DFT results

According to RPBE ΔSCF on r2SCAN+rVV10 geometries, a surface Ru atom (bonded to 9 Ru, and to S of the adsorbate; 0.1 Å above the adsorbate-free surface's top heavy atom; one of 3 alike) beside adsorbed atomic S on bare Ru(0001) slab (coverage 0.99 per nm²) has an E_B(Ru 3d5/2) (E_F = 0, calibrated to one experimental line) of 279.74 eV and a binding energy offset of the ruthenium 3d5/2 photoemission peak from the substrate's own peak of -0.26 eV.